Calculated properties

| crystal | symmetry | system | method | volumetric strain [%] |
|---|---|---|---|---|
| trigonal Mg3SSeTe | P3m1 | at 2 GPa | PBE | -4.183 |